Simulation summary

w-aluminium nitride, Sc atom occupying an Al lattice site paired with interstitial N, charge +2, spin 1/2, about Cs symmetry, nucleus: Al with 4 N at 1.86 to 1.92 Å, 3.37 Å from the atom with the most spin, mean of 2 alike | DFT-HSE06 (remark: the isotropic part lacks core polarization) | isotropic component of the aluminum-27 hyperfine interaction 2.30 MHz | ²⁷Al anisotropic hyperfine constant b (A∥ = a + 2b) 0.37 MHz
amorphous In-Ga-Zn oxide (In:Ga:Zn = 1:1:2), O atom (of a hydroxyl; neighbours Zn at 1.98 Å (which has 5 O), Zn at 2.05 Å (4 O), In at 2.33 Å (6 O); H at 1.002 Å; 1.0 Å from the defect) at interstitial H (charge +1; as a hydroxyl; nearest metals Zn at 2.2 Å, Zn at 2.4 Å, Zn at 2.5 Å, Ga at 2.5 Å and In at 2.7 Å) | LAK with a full core hole on r2SCAN geometries (remark: such values missed their lab check; a learned potential made the glass) | O K-edge XANES onset shift (same atom, with defect minus without) 1.92 eV | defect-induced shift of the same atom's O K-edge absorption centroid 0.79 eV
fluorite PtAl2(110) with 8.1 O atoms per nm², deposited at random and annealed, mean of 2 samples, 148 Å² surface cell | LAK + Boltzmann transport (remark: the same calculation in r2SCAN missed its lab check on pure metals) | 1 − p, with p the Fuchs specularity parameter (0 for specular reflection) 0.847 | Δρ·d per surface, thick-film limit, averaged over current directions 12.33 μΩ cm nm | thickness-normalized surface resistivity contribution, Δρ·t per surface, thick film, [11̄0] current direction 11.23 μΩ cm nm | thickness-normalized surface resistivity contribution, Δρ·t per surface, thick film, [001] current direction 13.42 μΩ cm nm
α-cristobalite SiO₂(101) with a single-silanol density of 4.9 nm⁻², reaction O-SiHCl2* + NH3 → O-SiCl2(NH2)* + H2 (co-reactant's ligand exchange; following O-H* + SiHCl3 → O-SiHCl2* + HCl; the grafted Si is bonded to one O of the surface), 1.63 nm² cell | transition-state theory on HSE06-D3(BJ)//r2SCAN+rVV10 with a ωB97M-V cluster correction (remark: r2SCAN+rVV10 missed its lab check on barriers) | log10 of the number of barrier crossings per second per free site from the gas at 1 Torr and 100 °C -11.8 | log10 of the number of barrier crossings per second per free site from the gas at 1 Torr and 200 °C -9.1 | log10 of the number of barrier crossings per second per free site from the gas at 1 Torr and 300 °C -7.4 | log10 of the number of barrier crossings per second per free site from the gas at 1 Torr and 400 °C -6.1 | log10 of the first-order rate constant in s⁻¹ for barrier crossing from the adsorbed state at 100 °C -8.4 | log10 of the first-order rate constant in s⁻¹ for barrier crossing from the adsorbed state at 200 °C -4.1
one F atom replacing one O atom in a-InGaZnO₄ cooled at a rate of 270 K ps⁻¹, at an O site originally bonded to Ga at 1.84 Å, Zn at 2.05 Å, In at 2.14 Å, Zn at 2.18 Å | DFT-HSE06 (remark: a learned potential made the glass; not checked against measurements; one site in one model) | Fermi level, counted upwards from the conduction band minimum, at which the ion takes two electrons and parts into a neutral O vacancy and a distant ion (charge +1) 0.37 eV
HfZrO4 (Pc), F on O's site next to La on Zr's site, polar orthorhombic phase, Hf and Zr in alternate (001) planes, charge +1, spin 1/2, on the O site with 2 Hf and 1 Zr at a mean 2.11 Å, about C1 symmetry, nucleus: F with 2 Hf at 2.11 to 2.19 Å and 1 La at 2.47 Å, part of the defect, 3.42 Å from the atom with the most spin | PBEsol on HSE06 geometries (remark: a lower, rearranged state exists) | site spin magnetisation (Voronoi-cell integration) 0.000 electrons
diamond-cubic Ge (Fd-3m), In on Ge's site next to interstitial F, at the measured lattice, charge 0, atom: In with 1 F at 2.14 Å and 3 Ge at 2.52 to 2.53 Å, part of the defect | HSE06 ΔSCF on r2SCAN geometries (remark: such values missed their lab check, which had only other elements; one k-point can split like atoms by about 0.3 eV) | In 3d core-level binding energy shift relative to substitutional In on the Ge site in charge state -1 0.65 eV
bare Mo(100), recoil ejection of Mo from the surface, kick along the outward normal to the Mo atom, which has 9 Mo-Mo bonds to the surface and is outermost, 0.79 nm² cell at 0 K, one trajectory after a recoil of 6.766 eV | r2SCAN molecular dynamics | ΔPE at 167.36 fs 5.87 eV | ΔPE at 209.36 fs 6.05 eV | ΔPE at 269.36 fs 6.06 eV
the gas-phase dissociation Pt(MeCp)HMe2⁻ (rearranged) → Pt(MeCp)Me2 + H⁻ | ωB97M-V//ωB97X-D3(BJ) (remark: not checked against measurements) | reaction energy for dissociation at 0 K 2.19 eV
Pt2Al3 (P-3m1), free-standing 0.21 nm thick (01-12) film, 3 atomic layers, 300 K, current along [2-1-10] | RPBE on rescaled r2SCAN geometries (remark: not checked against measurements) | ballistic conductance per unit width G/W 3.66 G₀/nm | area-normalized ballistic conductance 1.32 ×10¹⁵ S/m² | ballistic G/A as a fraction of the bulk value 2.79 | CRTA conductivity divided by the bulk value at identical τ 3.25
α-aluminum(III) oxide (#167), Au interstitial, charge 0, spin 1/2, about C1 symmetry | DD-PBE0 on HSE06 geometries (remark: this charge is never the stable one) | combined contribution of all aluminum atoms to the net spin magnetisation 0.17 electrons | combined contribution of all gold atoms to the net spin magnetisation 0.24 electrons | combined contribution of all oxygen atoms to the net spin magnetisation 0.59 electrons
Fe on Ga's site near the interface of Al2O3 on GaN(0001), 3.4 Å into the GaN from interface 1, the Ga face, (0001), of GaN against Al2O3 | DFT-HSE06 (remark: one site in one model) | thermodynamic charge transition level ε(0/-1) referenced to the GaN valence band maximum 2.67 eV
gaseous RuS, name: ruthenium monosulfide | binary-encounter-Bethe (BEB) theory on Hartree-Fock orbitals with an ωB97M-V threshold (remark: not checked against measurements) | σ_ion (total, electron impact, 10 eV) 0.830 Å²
Pt (platinum) (#225), He in an interstitial site at the coherent twin boundary with (111) twin plane | RPBE on r2SCAN geometries (remark: not checked against measurements) | segregation energy at the lowest-energy site in the fault (negative = bound) -0.525 eV
TiN (titanium(III) nitride) (#225), Sn atom occupying a Ti lattice site, rich limits set by the pure elements or spontaneous vacancies, ignoring other compounds | optB86b-vdW on r2SCAN geometries (remark: not checked against measurements) | heat of solution of bulk tin at the Ti-rich limit 5.98 eV | heat of solution of bulk tin at the N-rich limit 3.47 eV
(1̄11)-oriented monoclinic ZrO₂ after surface hydroxylation (4.5 × 10¹⁴ OH/cm² in bridging sites), I atom (bonded to Si) of intact adsorbed SiH2I2, coverage 0.75 per nm² | r2SCAN on r2SCAN+rVV10 geometries (remark: at best metastable, as a reacted form is lower; a bond of the surface opens) | ground-state QTAIM charge of I -0.59 e | Q_Bader of I (final state, incl. core-hole charge) 0.10 e | ΔN_Bader of the adsorbate (core-hole state minus ground state, overestimates charge transfer) 0.19
heterostructure of SiO₂ on 4H-SiC with (11̄00) substrate orientation, Si atom (bonded to 3 O at 1.59 to 1.91 Å and 1 C at 1.87 Å; 2.7 Å from the defect's centre; 0.7 Å into the amorphous SiO2 from the interface) at an O vacancy (charge +2; 0.3 Å into the amorphous SiO2 from the interface) in a stack | r2SCAN ΔSCF on HSE06 geometries (remark: atoms' shifts narrowly missed their lab check; one small model of the interface; the frozen core made Si's shifts 12% too large in test molecules) | ΔBE (Si 2p, same atom, with defect minus without) 1.82 eV
reaction Cu(iPr-amd)* → Cu* + iPr-amd* on Al-terminated θ-CuAl2(001) precovered with 16.4 H per nm², 1.83 nm² cell, iPr-amd: N,N'-diisopropylacetamidinate | harmonic transition-state theory on optB88-vdW//rev-vdW-DF2 (remark: the same calculation in rev-vdW-DF2 missed its lab check on clean surfaces' barriers; the surface itself rearranges; the layer rearranges into a higher form than its reference, and a lower one may exist; may include a further rebuilding of the surface; the barrier may be far too high, as the top wasn't joined to the reactant; no saddle, as the path falls straight to the products; may be too fast, as any rise to the separated fragments isn't counted) | log10 of the forward rate constant in s⁻¹ at 200 °C -6.5 | log10 of the forward rate constant in s⁻¹ at 300 °C -3.3 | log10 of the forward rate constant in s⁻¹ at 400 °C -1.0
I/Nb(110) with 13.0 I atoms nm⁻² adsorbed on the originally clean surface, reaction I(g) → I(surface), 0.92 nm² cell | RPBE//r2SCAN+rVV10 (remark: r2SCAN+rVV10 missed its lab check; a rebuilt layer, which a real surface needn't reach) | average reaction energy from zero to this coverage -2.04 eV
reaction 2 [RuF5]2(g) + 16 SiH3Cl(g) → Ru4Si3(s) + 5 SiF4(g) + 8 SiCl2(g) + 24 H2(g) | ωB97M(2) with measured sublimation enthalpies and rev-vdW-DF2's formation energy of the solid (remark: the same calculation in ωB97M-V missed its lab check) | reaction enthalpy at 298 K -37.15 eV
In-Ga-Zn oxide (amorphous, 3:2:1 metal atomic ratio), O atom (bonded to 1 In and 2 Ga; to 2 In and 2 Ga without the defect; 2.50 Å from the defect) at an O vacancy (charge +2; the missing O was bonded to 3 In; nearest metals In at 2.0 Å, In at 2.3 Å, In at 2.4 Å, Ga at 3.1 Å and Ga at 3.4 Å) | LAK on r2SCAN geometries (remark: such values missed their lab check; a learned potential made the glass) | C_Q (e²qQ/h) of ¹⁷O 4.31 MHz
h-boron nitride (#194), Al atom occupying a B lattice site paired with an O atom occupying a N lattice site, at the measured lattice, charge 0, spin 1/2, about Cs symmetry, nucleus: N with 3 B at 1.44 to 1.47 Å, 1.47 Å from the atom with the most spin, mean of 2 alike | DD-PBE0 on HSE06 geometries | a_iso(¹⁴N) 10.8 MHz | ¹⁴N dipolar HFCC A_dip (A∥ = A_iso + 2A_dip) 2.76 MHz | quadrupolar coupling constant C_Q for nitrogen-14 -0.55 MHz | site spin magnetisation (Voronoi-cell integration) 0.055 electrons
the reaction N2O* → NO* + N* on Ru(0001) precovered with 1.9 chd per nm², 1.59 nm² cell, chd: 1,3-cyclohexadiene | RPBE//rev-vdW-DF2 (remark: the clean surface's value is doubtful; the clean surface's cell may differ in width) | transition-state destabilisation relative to the clean surface, both energies referenced to the gas (positive = less stable) -0.06 eV
a regular Si-O bond near the interface of HfO2 on Si(001), 0.1 Å into the Si from interface 2, the lower (001) face of Si against HfO2, total charge 0, reaction: Si-O + H2 → Si-H + H-O | DFT-r2SCAN (remark: one path at one site in one model; not checked against measurements) | initial-state energy on the reaction path, measured from the bare neutral site and isolated H₂ 0.23 eV | apparent activation energy relative to the separated neutral site and gas-phase H₂ 2.54 eV